Sr5NpN5 (space group C2)
functional: r²SCAN
largest spin moment within a sphere: 1.21 μB